{"compound": "BiPbK", "space_group": "P6_3mc", "method": "HSE06", "calculated smallest direct gap [eV]": 0.55}
{"compound": "NaBC", "space_group": "P6_3/mmc", "method": "HSE06", "calculated smallest direct gap [eV]": 2.03}
{"compound": "Ag3TlK2S3", "space_group": "Cmcm", "method": "HSE06", "calculated smallest direct gap [eV]": 2.44}
{"compound": "cubic perovskite HfBaS3", "method": "HSE06", "calculated smallest direct gap [eV]": 1.87}
{"compound": "NaCo3CrS5", "space_group": "Cm", "method": "r²SCAN", "calculated smallest direct gap [eV]": 0.58}
{"compound": "Li7N2Br", "space_group": "P-6m2", "method": "r²SCAN+rVV10", "calculated smallest direct gap [eV]": 1.96}
{"compound": "Tb8Ba3C4Cl14", "space_group": "P-3", "method": "HSE06", "remark": "4f levels left out", "calculated smallest direct gap [eV]": 1.58}
{"compound": "SnSrI4", "space_group": "C2/m", "method": "HSE06", "calculated smallest direct gap [eV]": 2.96}
{"compound": "double perovskite RuMgLa2O6", "method": "r²SCAN", "calculated smallest direct gap [eV]": 0.42}
{"compound": "Ca2MoN3", "space_group": "C2/m", "method": "GGA-PBE", "calculated smallest direct gap [eV]": 1.14}
{"compound": "PtNaRbC2", "space_group": "P-3m1", "method": "HSE06", "calculated smallest direct gap [eV]": 1.08}
{"compound": "PdKAs3", "space_group": "Cmcm", "method": "HSEsol", "calculated smallest direct gap [eV]": 0.81, "ρ [g/cc]": 3.77, "E_hull (compound itself excluded from the hull) [meV/atom]": 191}
{"compound": "K2PdF4", "space_group": "I4/mmm", "method": "HSE06", "calculated smallest direct gap [eV]": 4.51}
{"compound": "Ni2NaO4", "space_group": "P2_1/m", "method": "r²SCAN+U", "calculated smallest direct gap [eV]": 0.56}
{"compound": "ZnMnSe2", "space_group": "I-42d", "method": "r²SCAN+rVV10", "calculated smallest direct gap [eV]": 2.37}
{"compound": "AgCs2F6", "space_group": "I4/mmm", "method": "HSE06", "calculated smallest direct gap [eV]": 2.28, "ρ [g/cc]": 4.12}
{"compound": "CrBaRb2I6", "space_group": "P2_1/c", "method": "r²SCAN+rVV10", "calculated smallest direct gap [eV]": 0.75}
{"compound": "Lu3O4I", "space_group": "Cmcm", "method": "HSE06", "calculated smallest direct gap [eV]": 5.58}
{"compound": "MgCN2", "space_group": "Pnma", "method": "r²SCAN", "calculated smallest direct gap [eV]": 4.91}
{"compound": "Sr2PtHfO6", "space_group": "I4/m", "method": "HSE06", "calculated smallest direct gap [eV]": 3.53}
{"compound": "CuKCs2O2", "space_group": "P4_2/mnm", "method": "HSE06", "calculated smallest direct gap [eV]": 2.58}
{"compound": "PtPb2I6", "space_group": "C2/m", "method": "HSE06", "calculated smallest direct gap [eV]": 2.51}
{"compound": "Ba5Sb4", "space_group": "Cmce", "method": "HSE06", "calculated smallest direct gap [eV]": 1.12}
{"compound": "Pb2Tl2Te3", "space_group": "Fdd2", "method": "HSE06", "calculated smallest direct gap [eV]": 1.35}